DFT results

| Crystal | Space group | Case | Method | Remark | ε(0) |
|---|---|---|---|---|---|
| trigonal HfSn2O6 | P-31m | uniaxial [0001] strain of +1.2% | DFT-r2SCAN | - | 16.2 |
| trigonal Na3HCl2 | P-3m1 | - | GAM | - | 11.6 |
| tetragonal Cu2ZnHfS4 | I-42m | +1.6% biaxial strain in (001), no Poisson relaxation | DFT-r2SCAN | - | 10.2 |
| trigonal RbAgHfF6 | P312 | - | DFT-PBEsol | - | 7.0 |
| K2HfH6 | P-62m | +1.5% biaxial strain in the (0001) plane | BLYP | - | 8.2 |
| tetragonal Y5LiS8 | I-4 | - | DFT-PBEsol | - | 27.8 |
| trigonal K4SeSO6 | P3m1 | - | r2SCAN+D3(BJ) | - | 7.5 |
| AgAlO2 | P63/mmc | +3% uniaxial strain along [0001], other dimensions held | PBEsol+D3(BJ) | - | 11.1 |
| CuZnAlSe3 | Cm | - | DFT-PBEsol | doubtful | 10.7 |
| orthorhombic BaRaSe2 | Pmmm | 3:3 superlattice | GAM | - | 15.2 |
| cubic MgTiIrAl | F-43m | - | DFT-PBEsol | doubtful | 38.5 |
| tetragonal NaCaBN2 | I-4m2 | - | DFT-PBEsol | - | 5.8 |